Simulation summary

When the 10-cation-layer unsupported (112) slab of anatase TiO2 (space group I41/amd) (clean slab) is calculated with one-shot HSE06 on r2SCAN+rVV10 orbitals and geometries (remark: not checked against measurements; the k-mesh can miss a band edge), the E_vac − E_VBM averaged over both surfaces is 8.86 eV. When F on Ge's site in GeSi3 [P-4m2] (an ordered alloy) is calculated with DD-RSH-CAM (remark: this method missed its lab check), the maximum stable charge state is 1 e and the lowest stable net charge is -1 e. When scandium-doped wurtzite AlN (29.2% of cation sites) (unstressed, disorder represented by a single Al34Sc14N48 quasirandom cell) is calculated with HSE06 (remark: this method missed its lab check), the calculated band-gap energy (counting any defect levels) is 4.67 eV. When a regular Si-N bond near the interface of Si3N4 on the polar faces of GaN (1.1 Å into the amorphous Si3N4 from interface 2, the N face, (000-1), of GaN against Si3N4, total charge 0, reaction: Si-N + H2O → Si-OH + H-N) is calculated with r2SCAN (remark: one path at one site in one model; the bonds that change differ from those named; an end point may not be fully relaxed; may include a change elsewhere in the stack; more than one step, with one saddle converged; not checked against measurements), the E_TS relative to neutral site + H2O(g) is 1.47 eV. When a free-standing (111) nanofilm (thickness 1.89 nm) of Al-Sc compound Al3Sc [Pm-3m, no. 221] (d = 8 ML, current parallel to [1-21], T = 300 K) is calculated with RPBE on rescaled r2SCAN geometries (remark: not checked against measurements), the ballistic electrical conductance per unit width with a rigid -0.2 eV shift of the Fermi level is 11.3 G₀/nm, the ballistic electrical conductance per unit width with a rigid -0.1 eV shift of the Fermi level is 10.8 G₀/nm, the ballistic electrical conductance per unit width with a rigid +0.1 eV shift of the Fermi level is 8.40 G₀/nm and the ballistic electrical conductance per unit width with a rigid +0.2 eV shift of the Fermi level is 8.83 G₀/nm. We ran optB88-vdW//r2SCAN+rVV10 on the reaction O-H* + Ir(acac)3 → O-Ir(acac)2* + Hacac (Ir(acac)3 = tris(acetylacetonato)iridium) at a full inhibitor layer of (dimethylamino)trimethylsilane (bound by SiMe3(NMe2) + H* → SiC3H9* + C2H7N; 2.8 per nm²) on amorphous SiO2 with 4.1 OH per nm² (1.45 nm² cell) (remark: not checked against measurements; from a constrained structure, not a true saddle; one patch of a glass that a learned potential made; the slab has a lower form) and found that its E_TS relative to the separated reactants is 3.54 eV. When a P-on-O substitution (P_O) in monoclinic HfO2 (charge +2, spin 1/2, on the O site with 3 Hf at a mean 2.08 Å, about C1 symmetry, nucleus: P with 1 O at 1.69 Å and 3 Hf at 2.50 to 2.82 Å, part of the defect and with the most spin) is calculated with HSE06 (remark: this charge is never the stable one), the net spin within the atom's Voronoi cell is 0.566 electrons, the local s-channel spin population (PAW-sphere projection) is 0.017 electrons, the l = 1 component of the spin population in the atom's PAW sphere is 0.328 electrons and the integrated d spin density inside the atomic PAW sphere is 0.014 electrons. When the reaction Co(Me-amd)2* + H* → Co(Me-amd)* + HMe-amd* on Co/Si-terminated CoSi(100) (HMe-amd: N,N'-dimethylacetamidine, Me-amd: N,N'-dimethylacetamidinate) is calculated with rev-vdW-DF2 (remark: this method missed its lab check; the barrier may be too low, as DFT didn't follow the whole path; the barrier may be far too high, as the path may not begin at the reactant's lowest pose), the activation energy relative to the separately adsorbed reactants is 1.28 eV.